Calculated properties

* Ta-Mn-Ru compound TaMnRu$_2$ (#225), 99Ru Mössbauer spectrum: DFT (r2SCAN) Ru isomer shift relative to Ru metal -0.12 mm/s, eQV_zz(Ru) 0.11 mm/s, electric field gradient (EFG) V$_{zz}$ at ruthenium nuclei 1.44 ×10²¹ V/m², η of the EFG at Ru 0.00
* Co$_2$Mn$_3$Cr(PO$_4$)$_6$ (#1): r²SCAN+U energy above the convex hull 24 meV atom⁻¹, density 3.58 g/cm³